Simulation summary

When interstitial Co (Co_i) in monoclinic hafnium dioxide (space group P2_1/c, No. 14) (spin magnetic moments of 0 and 1 μB in charge states -1 and -2, respectively) is calculated with DFT-r2SCAN (remark: a lower electronic state was found; one charge is never the lowest (negative U); one charge would lose its carrier to a band; such energies were too low in their lab check), the vertical photoionization energy (electron release from charge -2) is 2.83 eV.